Calculated properties

The etch step (*O)3SiF + PF5(g) → (*O)2SiF2 + *OPF4 (PF5 breaking the Si-O back bond) on α-cristobalite SiO2(101) at a single-silanol coverage of 4.9 groups/nm² (1.63 nm² cell) was studied in transition-state theory on HSE06-D3(BJ)//r2SCAN+rVV10 (remark: r2SCAN+rVV10 missed its lab check on barriers), where its decadic logarithm of the barrier-crossing frequency per vacant site in s⁻¹ from the gas at 1 Torr and 25 °C equals -17.1, its decadic logarithm of the barrier-crossing frequency per vacant site in s⁻¹ from the gas at 1 Torr and 250 °C equals -9.9, its decadic logarithm of the barrier-crossing frequency per vacant site in s⁻¹ from the gas at 1 Torr and 600 °C equals -5.8, its log₁₀ of the surface reaction rate constant k (s⁻¹) from the adsorbed state at 25 °C equals -10.4, its log₁₀ of the surface reaction rate constant k (s⁻¹) from the adsorbed state at 250 °C equals -1.6 and its log₁₀ of the surface reaction rate constant k (s⁻¹) from the adsorbed state at 600 °C equals 3.1.
Within transition-state theory on ωB97M-V//r2SCAN+rVV10, the etch step (*Si)3SiH + H2O(g) → (*Si)3Si(OH) + H2(g) (H2O replacing H) on Si(111) capped by a monolayer of H, one on each topmost Si (1.15 nm² cell) (remark: r2SCAN+rVV10 missed its lab check on barriers) is found to have a common logarithm of the reaction frequency per free site in s⁻¹ at 25 °C, gas supplied at 1 Torr of -22.8, a common logarithm of the reaction frequency per free site in s⁻¹ at 250 °C, gas supplied at 1 Torr of -11.9, a common logarithm of the reaction frequency per free site in s⁻¹ at 600 °C, gas supplied at 1 Torr of -6.0 and a log10 k (k in s⁻¹) at 25 °C, starting from the adsorbed state of -16.1.
Within transition-state theory on ωB97M-V//r2SCAN+rVV10, the reaction CH3(g) + H* → CH4(g) (abstraction by a radical) at a surface Si atom on H-covered 3C-SiC(001)-2×1 (1.52 nm² cell) (remark: r2SCAN+rVV10 missed its lab check on barriers) is found to have a log10 of the number of barrier crossings per second per free site from the gas at 1 Torr, 1100 °C of 3.4, a log10 of the number of barrier crossings per second per free site from the gas at 1 Torr, 1350 °C of 3.6 and a log10 of the number of barrier crossings per second per free site from the gas at 1 Torr, 1600 °C of 3.8.
The reaction O-H* + ZnEt2 → O-ZnEt* + C2H6 (first ligand exchange) on hydroxylated monoclinic HfO2(001), with 7.6 bridging OH per nm² (1.06 nm² cell) was studied in transition-state theory on rev-vdW-DF2//r2SCAN+rVV10 (remark: r2SCAN+rVV10 missed its lab check on barriers), where its log10 of the number of barrier crossings per second per free site from the gas at 1 Torr, 100 °C equals 3.9, its log10 of the number of barrier crossings per second per free site from the gas at 1 Torr, 200 °C equals 3.0, its log10 of the number of barrier crossings per second per free site from the gas at 1 Torr, 300 °C equals 2.4, its log10 of the number of barrier crossings per second per free site from the gas at 1 Torr, 400 °C equals 2.0, its log10 k (s⁻¹) for barrier crossing from the adsorbed state, 100 °C equals 6.7 and its log10 k (s⁻¹) for barrier crossing from the adsorbed state, 200 °C equals 7.9.
Within transition-state theory on RPBE//r2SCAN+rVV10, the reaction AsH3(g) → AsH2* + H* (dissociative adsorption; AsH2 goes to the In atom and H to the P atom) at two top atoms that surface each other across a trough (bare In and bare P) on clean (110) surface of InP (1.47 nm² cell) (remark: r2SCAN+rVV10 missed its lab check on barriers) is found to have a log10 of the number of barrier crossings per second per free site from the gas at 1 Torr and 400 °C of 0.8, a log10 of the number of barrier crossings per second per free site from the gas at 1 Torr and 550 °C of 1.2 and a log10 of the number of barrier crossings per second per free site from the gas at 1 Torr and 700 °C of 1.5.
The reaction SiHCl3(g) → SiCl3* + H* (dissociative adsorption) at the two atoms of one dimer (bare Ge and bare Ge) on clean (001) surface of silicon with 2×1 periodicity (2.36 nm² cell) was studied in transition-state theory on rev-vdW-DF2//r2SCAN+rVV10 (remark: r2SCAN+rVV10 missed its lab check on barriers), where its log10 of the number of barrier crossings per second per free site from the gas at 1 Torr, 400 °C equals -0.7, its log10 of the number of barrier crossings per second per free site from the gas at 1 Torr, 600 °C equals -0.2, its log10 of the number of barrier crossings per second per free site from the gas at 1 Torr, 800 °C equals 0.1, its log10 of the number of barrier crossings per second per free site from the gas at 1 Torr, 1000 °C equals 0.4, its log10 k (s⁻¹) for barrier crossing from the adsorbed state, 400 °C equals 7.3 and its log10 k (s⁻¹) for barrier crossing from the adsorbed state, 600 °C equals 8.3.
The reaction PH3(g) → PH2* + H* (dissociative adsorption; PH2 goes to the Si atom and H to the Sn atom) at the two atoms of one dimer (bare Si and bare Sn) on clean (001) surface of silicon with 2×1 periodicity (2.36 nm² cell) was studied in transition-state theory on RPBE//r2SCAN+rVV10 (remark: r2SCAN+rVV10 missed its lab check on barriers), where its log10 of the number of barrier crossings per second per free site from the gas at 1 Torr, 400 °C equals -0.4, its log10 of the number of barrier crossings per second per free site from the gas at 1 Torr, 600 °C equals 0.2, its log10 of the number of barrier crossings per second per free site from the gas at 1 Torr, 800 °C equals 0.6, its log10 of the number of barrier crossings per second per free site from the gas at 1 Torr, 1000 °C equals 1.0, its log10 k (s⁻¹) for barrier crossing from the adsorbed state, 400 °C equals 4.9 and its log10 k (s⁻¹) for barrier crossing from the adsorbed state, 600 °C equals 6.7.
Within transition-state theory on r2SCAN+rVV10, the reaction O-AlMeCl* + H2O → O-AlCl(OH)* + CH4 (co-reactant's ligand exchange; following O-H* + AlMe2Cl → O-AlMeCl* + CH4; the grafted Al is bonded to one O and one OH of the surface) on non-crystalline InGaZnO4 with 6.9 surface OH per nm² (1.16 nm² cell) (remark: this method missed its lab check on barriers; a higher saddle may lie on the way; one patch of a glass that a learned potential made; other bonds change too; the barrier may be largely the molecule's release from another site) is found to have a log10 of the number of barrier crossings per second per free site from the gas at 1 Torr, 200 °C of -1.8, a log10 of the number of barrier crossings per second per free site from the gas at 1 Torr, 300 °C of -1.1, a log10 of the number of barrier crossings per second per free site from the gas at 1 Torr, 400 °C of -0.6, a log10 k (s⁻¹) for barrier crossing from the adsorbed state, 100 °C of -3.8, a log10 k (s⁻¹) for barrier crossing from the adsorbed state, 200 °C of -0.3 and a log10 k (s⁻¹) for barrier crossing from the adsorbed state, 300 °C of 2.0.